Calculated properties

*CH3C(CH2)CH3 + *O → *CH3C(CH2)CH2 + *OH on Mo(110) / RPBE//rev-vdW-DF2 (remark: not checked against measurements) / reaction energy with each species adsorbed separately: 0.36 eV
the reaction RuCl* → Ru* + Cl* on Ru(0001) precovered with 11.8 O per nm², 1.02 nm² cell / optB88-vdW//rev-vdW-DF2 (remark: this method puts whole depositions too far uphill) / reaction energy with each species adsorbed separately: 0.61 eV
alpha-cristobalite SiO2 (101) surface, single silanol coverage 4.9 /nm², reaction O-HfCl3* + OH → O-HfCl2(OH)* + Cl (ligand's substitution by a radical; following O-H* + HfCl4 → O-HfCl3* + HCl; the grafted Hf is bonded to one O and one OH of the surface), 1.63 nm² cell / RPBE//r2SCAN+rVV10 (remark: not checked against measurements) / reaction energy after desorption of the gaseous product, relative to the separated reactants: -0.50 eV / product-complex energy relative to the separated reactants (products adsorbed, not yet desorbed): -0.51 eV / energy cost of desorbing the gaseous product from the surface: 0.01 eV
bond scission of adsorbed CH3CHO that gives CH3CO* and H* on rhodium (111) / RPBE//rev-vdW-DF2 (remark: not checked against measurements) / reaction energy with each species adsorbed separately: -0.76 eV
the reaction Al(CH3CH(CH2)CH3)Br2* → AlBr2* + CH3CH(CH2)CH3* on Al-terminated γ-TiAl(110) / rev-vdW-DF2 (remark: this method puts whole depositions too far uphill) / reaction energy with each species adsorbed separately: 0.27 eV
CCHC* → CHC* + C* on Ni(111) / r2SCAN+rVV10//rev-vdW-DF2 (remark: not checked against measurements) / reaction energy with each species adsorbed separately: 0.21 eV
H-terminated Si(001)-2×1 (except at the reaction site), reaction F* + H* → HF(g) (recombinative desorption) at the two atoms of one dimer (Si-F and Ge-H), 2.36 nm² cell / HSE06-D3(BJ)//r2SCAN+rVV10 with a ωB97M-V cluster correction (remark: not checked against measurements) / reaction energy to the separated products: 2.90 eV / reaction energy (to the adsorbed products, before desorption): 2.55 eV / ΔE for desorption of the volatile product: 0.34 eV
bare W(110), reaction [C4H10O3P]H* + Hf(NEtMe)4 → [C4H10O3P]Hf(NEtMe)3* + HNEtMe (Hf(NEtMe)4 = tetrakis(ethylmethylamido)hafnium) at a full inhibitor layer of butylphosphonic acid (bound by BuPO3H2 → PC4H10O3* + ½ H2; 5.4 per nm²), less one molecule per cell,, 1.48 nm² cell / r2SCAN+rVV10 (remark: not checked against measurements; a chelated product may be lower; a product has no bond to the surface, and might desorb; the reference layer relaxed to a lower form; the separated products may be too high) / overall energy change of reaction from isolated reactants to isolated products: 0.09 eV